{"formula": "the aqueous equilibrium [In(H2O)6]³⁺ + C2O4²⁻ ⇌ [In(C2O4)(H2O)4]⁺ + 2 H2O", "case": "ligand, in any protonation state: oxalate", "xc": "r2SCAN-D4/SMD//B3LYP-D4 with 12 explicit outer waters", "remark": "the same calculation in ωB97M-V/SMD missed its lab check; the method's mean absolute error on like measurements is 1.9 log units", "binding constant expressed as log10 K at 25 °C": 11.1}
{"formula": "Ge(100)-(2×1):H with one H per dimer atom", "case": "etch step (*Ge)2(*GeH)GeH + H2O(g) + H2O(g) → (*Ge)(*GeH)GeH(OH) + *GeH + H2O(g) (H2O breaking the Ge-Ge back bond, with a second H2O as the proton's relay), cell area 1.28 nm²", "xc": "HSE06-D3(BJ)//r2SCAN+rVV10", "remark": "r2SCAN+rVV10 missed its lab check on barriers", "barrier height ΔE‡ above the adsorbed pre-reaction complex [eV]": 2.07, "transition-state energy minus the sum of the isolated reactant energies [eV]": 1.47, "reverse barrier from the adsorbed products [eV]": 1.00, "overall Ea (max. rise from any state to a later one, incl. desorption) [eV]": 2.07}